First-principles data

compound  system  method  remark  result
hydroxylated hexagonal La2O3(0001), with 10.0 OH per nm²  MoOCl4 adsorbed, 1.20 nm² cell  ωB97M-V//r2SCAN+rVV10  not checked against measurements; includes a surface proton's move; the adsorbed molecule has a nearly broken bond; the slab has a lower form; the surface has many forms, and lower ones may exist  molecular adsorption energy, E(surface + molecule) − E(surface) − E(molecule) -3.51 eV
amorphous SiO2 with 4.1 OH per nm²  reaction O-H* + Ru(EtCp)2 → O-Ru(EtCp)* + EtCpH (Ru(EtCp)2 = bis(ethylcyclopentadienyl)ruthenium) at a full inhibitor layer of 2,2,6,6-tetramethyl-3,5-heptanedione (enol) (bound by Hthd + OH* → C11H19O2* + H2O; 1.4 per nm²), less one molecule per cell,, 1.45 nm² cell, gas at 10 Pa  transition-state theory on ωB97M-V//r2SCAN+rVV10  not checked against measurements; one patch of a glass that a learned potential made; the product can fall back, so it assumes a further step that takes 1 s; the slab has a lower form; with estimated vibrations  base-10 logarithm of the per-site net rate in s⁻¹ at 250 °C, assuming no competing reactions -12.4; base-10 logarithm of the per-site net rate in s⁻¹ at 350 °C, assuming no competing reactions -10.0
a-Al2O3 with a surface OH coverage of 7.2 per nm²  Mo(CO)6 adsorbed on a full inhibitor layer of octylphosphonic acid (bound by OctPO3H2 → OctPO3H2*; 4.5 per nm²), A = 1.11 nm² per cell  transition-state theory on optB88-vdW//r2SCAN+rVV10  not checked against measurements; one patch of a glass that a learned potential made; the reference layer relaxed to a lower form; the slab has a lower form; with estimated vibrations  Arrhenius E_des for intact molecular desorption at 250 °C 0.57 eV; log10 of the first-order rate constant for molecular desorption in s⁻¹ at 150 °C 9.6; log10 of the first-order rate constant for molecular desorption in s⁻¹ at 250 °C 10.9; log10 of the first-order rate constant for molecular desorption in s⁻¹ at 350 °C 11.8
bare Mo(110)  Mo(CO)6 adsorbed on a full inhibitor layer of N,N-dimethylaniline (bound by PhNMe2 → C8H10N* + ½ H2; 2.0 per nm²), 1.54 nm² cell  transition-state theory on optB88-vdW//r2SCAN+rVV10  not checked against measurements; with estimated vibrations  Arrhenius E_des for intact molecular desorption at 250 °C 0.59 eV; log10 of the first-order rate constant for molecular desorption in s⁻¹ at 150 °C 9.3; log10 of the first-order rate constant for molecular desorption in s⁻¹ at 250 °C 10.7; log10 of the first-order rate constant for molecular desorption in s⁻¹ at 350 °C 11.6
clean Pt(111) surface  reaction [C4H7O]* + Hf(NMe2)4 → NMe2* + [C4H7O]Hf(NMe2)3* (Hf(NMe2)4 = tetrakis(dimethylamido)hafnium) at a full inhibitor layer of butanal (bound by butanal → C4H7O* + ½ H2; 5.4 per nm²), less one molecule per cell,, 1.67 nm² supercell, gas pressure 10 Pa  transition-state theory on r2SCAN+rVV10  not checked against measurements; from a constrained structure, not a true saddle; the reference layer relaxed to a lower form; with estimated vibrations  log10 A (s⁻¹), reaction from the adsorbed state, 250 °C 9.2; log10 of the surface reaction rate constant relative to the adsorbed state, k in s⁻¹, T = 250 °C -0.4
clean Ru(0001) surface  RuO4 adsorbed on a full inhibitor layer of 1-hexyne (bound by BuCCH → C6H9* + ½ H2; 6.3 per nm²), A = 1.57 nm² per cell  transition-state theory on rev-vdW-DF2//r2SCAN+rVV10  not checked against measurements; the adsorbed precursor is ionized, so this holds only at about one per cell; with estimated vibrations  Arrhenius E_des for intact molecular desorption at 250 °C 0.59 eV; log10 of the first-order rate constant for molecular desorption in s⁻¹ at 150 °C 8.4; log10 of the first-order rate constant for molecular desorption in s⁻¹ at 250 °C 9.7; log10 of the first-order rate constant for molecular desorption in s⁻¹ at 350 °C 10.6
a-HfO2 with a surface OH coverage of 6.7 per nm²  reaction [C4H7O2]* + HfCl4 → Cl* + [C4H7O2]HfCl3* at a full inhibitor layer of butanoic acid (bound by nPrCOOH + OH* → C4H7O2* + H2O; 5.0 per nm²), A = 1.19 nm² per cell  HSE06-D3(BJ)//r2SCAN+rVV10  not checked against measurements; a higher saddle may lie on the way; an unconfirmed saddle; one patch of a glass that a learned potential made  transition-state level, with the zero of energy at the separated reactants 0.20 eV; activation energy from the adsorbed state 0.75 eV
bare (001) surface of tetragonal β-Mo2N-type W2N  reaction Hf(NMe2)4 → Hf(NMe2)3* + NMe2* (Hf(NMe2)4 = tetrakis(dimethylamido)hafnium), A = 1.46 nm² per cell  r2SCAN+rVV10  the saddle may be that of another motion; the slab has a lower form  q_B(reacting Hf, TS) from Bader charge analysis 1.98 e; q_B(reacting N, TS) from Bader charge analysis -1.20 e
bare Cu(111)  reaction [C8H17O3P]H* + RuO4 → [C8H17O3P]ORuO2(OH)* at a full inhibitor layer of octylphosphonic acid (bound by OctPO3H2 → PC8H18O3* + ½ H2; 5.4 per nm²), 1.48 nm² cell, gas at 10 Pa  transition-state theory on optB88-vdW//r2SCAN+rVV10  not checked against measurements; with estimated vibrations  E_a(from adsorbed state, 250 °C) in the Arrhenius rate law 0.98 eV; log10 of the surface reaction rate constant relative to the adsorbed state, k in s⁻¹, T = 250 °C 2.1; log10 of the rate constant of the reverse reaction in s⁻¹ at 250 °C -3.1; decadic logarithm of the reaction probability per incident molecule at 250 °C -10.1
clean W(110) surface  MoF6 adsorbed on a full inhibitor layer of ethanol (bound by EtOH → C2H5O* + ½ H2; 6.7 per nm²), less one molecule per cell,, A = 1.48 nm² per cell  r2SCAN+rVV10  the adsorbed precursor is ionized, so this holds only at about one per cell; the reference layer relaxed to a lower form  shortest distance from the molecule's F to an inhibitor's H 2.19 Å; elevation of the precursor's Mo above the highest non-hydrogen atom of the undisturbed layer 1.7 Å; Bader charge of the adsorbate -0.96 e
bare (100) face of TiN  reaction [C3H7O]* + Mo(CO)6 → [C3H7O]Mo(CO)5* + CO at a full inhibitor layer of isopropanol (bound by iPrOH → C3H7O* + ½ H2; 5.0 per nm²), 1.78 nm² supercell, gas pressure 10 Pa  transition-state theory on r2SCAN+rVV10  not checked against measurements; from a constrained structure, not a true saddle; its electronic state is in doubt; with estimated vibrations  log10 A (s⁻¹), reaction from the adsorbed state, 250 °C 10.6
Ge(100) (2×1) reconstructed surface with every dimer atom capped by one H  reaction Ge-H* + MoO2Cl2 → Ge-Cl* + MoHO2Cl, 1.28 nm² supercell, gas pressure 10 Pa  transition-state theory on r2SCAN+rVV10  this method missed its lab check on sticking probabilities  E_a(from adsorbed state, 250 °C) in the Arrhenius rate law 0.87 eV; log10 A (s⁻¹), reaction from the adsorbed state, 250 °C 12.2; log10 of the surface reaction rate constant relative to the adsorbed state, k in s⁻¹, T = 250 °C 3.8; log10 of the rate constant of the reverse reaction in s⁻¹ at 250 °C 10.1; decadic logarithm of the reaction probability per incident molecule at 250 °C -9.1